First-principles data

MgGeO2 (P4mm), at 1 GPa; rev-vdW-DF2; electron effective mass: 0.74 m_e
monoclinic Cd₃HgZn₂S₆ (Cm, monoclinic); PBE; electron effective mass: 0.11 m_e
tetragonal Pb₂TiSnO₆ (P4mm, tetragonal), uniaxial [001] strain of -3.6%; PBE; electron effective mass: 0.45 m_e
rhombohedral GaCdInO₄ (R3m, rhombohedral); LDA; electron effective mass: 0.16 m_e
triclinic ScGa₂Al₂N₅ (P1, triclinic); PBE; electron effective mass: 0.41 m_e
monoclinic TiCl₄ (P2/c, monoclinic); vdW-DF-cx (remark: doubtful); electron effective mass: 3.66 m_e
defect chalcopyrite ZnGa2S4 (I-4), +2% biaxial strain in the (001) plane, other dimensions held; PBEsol; electron effective mass: 0.21 m_e
rhombohedral MgZn₄S₃Se₂ (R3m, rhombohedral), (0001) plane strained biaxially by -1.6%; rSCAN; electron effective mass: 0.19 m_e
hexagonal BeIn₂P₂S (P6̄m2, hexagonal); r2SCAN; electron effective mass: 0.38 m_e
rhombohedral In₂Sb₂S₃Se₃ (R3m, rhombohedral), at 1 gigapascals; optB88-vdW; electron effective mass: 0.27 m_e
GeSi5N8 (I-4); rev-vdW-DF2; electron effective mass: 0.71 m_e
rhombohedral AlBN₂ (R3m, rhombohedral), (0001) plane strained biaxially by -2%; PBEsol; electron effective mass: 0.42 m_e